crystal	space group	case	method	defect formation energy [eV]
NbVN2	P-6	neutral V vacancy (site 3 of 3), 36-atom cell, from the pure elements	DFT-PBEsol	4.82